Silicon on the magnesium site in ordered Mg0.25Zn0.75Se (space group P-43m, #215) (an ordered alloy) was studied in DFT (r2SCAN) (remark: this charge state isn't settled), where its Bader charge of the Si atom in charge state +2 equals 2.08 e and its Bader charge of the Si atom in charge state 0 equals 0.86 e.